Calculated properties

Formula & System & Theory & ZPE correction to the activation energy from the adsorbed state [eV] & ZPE(TS) − ZPE(separated reactants) [eV] & ΔE_ZPE of adsorption into the pre-reaction state [eV] & Change in zero-point energy from the separated reactants to the product [eV] \\
\hline
α-quartz SiO2(10-10) with 7.6 vicinal silanols per nm² & etch step (*O)3Si(OH) + HF(g) → (*O)2SiF(OH) + *OH (HF breaking the Si-O back bond), 1.31 nm² cell & r2SCAN+rVV10 & -0.03 & 0.06 & 0.08 & 0.11 \\